Calculated properties

Within r2SCAN+D3(BJ)-ATM+SOC, the (101̄0) surface plane of In3 Ir2 Sc3 (P6̄2m) (slab thickness = 19.2 Å) (remark: doubtful: it includes the strain energy of another functional's geometry) is found to have an E_surf of 1.83 J/m².
The (0 0 1) surface plane of Cu2 Ni1 Ti1 (P4/nmm) (slab thickness = 10.4 Å) was studied in TM (remark: doubtful: it includes the strain energy of another functional's geometry), where its E_surf equals 2.57 J/m².
Within r2SCAN+SOC, the (1 1 0) surface plane of Ag1 Hf2 Pd3 (P4mm) (slab thickness = 9.7 Å) (remark: doubtful: it includes the strain energy of another functional's geometry) is found to have an E_surf of 1.66 J/m².
Within HSE03, the (3 1 1) surface plane of Ag3 Pt1 (Pm3̄m) (slab thickness = 6.0 Å) (remark: doubtful: it includes the strain energy of another functional's geometry) is found to have an E_surf of 1.14 J/m².